gas-phase dissociative ionization e⁻ + Si(nBu)Cl3 → SiCl3 + nBu⁺ (rearranged) + 2 e⁻
functional: r2SCAN-D4//ωB97X-D3(BJ)
remark: not checked against measurements
thermodynamic threshold energy at 0 K: 10.65 eV

dissociative attachment of a free electron to GeCl2(NH2)2 (gas phase, products GeCl(NH2)2⁻ and Cl)
functional: CCSD(T)//ωB97X-D3(BJ)
remark: not checked against measurements
thermodynamic threshold energy at 0 K: 1.68 eV

dissociative attachment process e + ZrH2Cl → Cl⁻ + ZrH2 in the gas phase
functional: r2SCAN-D4//ωB97X-D3(BJ)
remark: not checked against measurements; a structure keeps a stray imaginary mode
thermodynamic threshold energy at 0 K: 1.72 eV

dissociative attachment of a free electron to SiHF2Br (gas phase, products SiHFBr⁻ and F)
functional: CCSD(T)//ωB97X-D3(BJ)
remark: not checked against measurements
thermodynamic threshold energy at 0 K: 4.60 eV

dissociative attachment process e + CF3CH2OH → F⁻ + CF2CH2OH in the gas phase, parent molecule: 2,2,2-trifluoroethanol
functional: ωB97M-V//ωB97X-D3(BJ)
remark: not checked against measurements
thermodynamic threshold energy at 0 K: 2.12 eV

electron-induced heterolytic cleavage TiCl2(OH) → TiCl(OH)⁺ + Cl⁻ in the gas phase
functional: r2SCAN-D4//ωB97X-D3(BJ)
remark: not checked against measurements
thermodynamic threshold energy at 0 K: 8.63 eV

the gas-phase dissociative ionization e⁻ + SiH2(py) → SiH(py) + H⁺ + 2 e⁻, py: pyridine
functional: CCSD(T)//ωB97X-D3(BJ)
remark: not checked against measurements
thermodynamic threshold energy at 0 K: 16.67 eV

the gas-phase dissociative electron attachment e⁻ + Ge(O)Me → GeMe⁻ + O
functional: CCSD(T)//ωB97X-D3(BJ)
remark: not checked against measurements
thermodynamic threshold energy at 0 K: 3.86 eV

the gas-phase dissociative ionization e⁻ + Mo(C6H6)(CO) → Mo(C6H6) + CO⁺ + 2 e⁻
functional: r2SCAN-D4//ωB97X-D3(BJ)
remark: not checked against measurements
thermodynamic threshold energy at 0 K: 16.26 eV

the gas-phase dissociative ionization e⁻ + MoO2Cl2 → MoO2Cl + Cl⁺ + 2 e⁻
functional: r2SCAN-D4//ωB97X-D3(BJ)
remark: not checked against measurements
thermodynamic threshold energy at 0 K: 17.41 eV

CO⁺ + Co + 2e⁻ fragmentation channel of gas-phase Co(CO) under electron ionization
functional: r2SCAN-D4//ωB97X-D3(BJ)
remark: not checked against measurements
thermodynamic threshold energy at 0 K: 15.43 eV

dissociative attachment process e + POBr → O⁻ + PBr in the gas phase
functional: ωB97M-V//ωB97X-D3(BJ)
remark: not checked against measurements
thermodynamic threshold energy at 0 K: 5.07 eV